Simulation summary

rVV10 gives ZnAl2P2I2 (space group R3m, No. 160) (external pressure of 1 GPa) a relative volume change of -3.258 %.
PBE gives indium gallium arsenide (InGa2As3) (space group Imm2, No. 44) (+3% axial strain in the [001] direction) an elastic strain energy of 4.638 meV atom⁻¹ and an axial stress under uniaxial loading (tensile positive) of 1.987 GPa.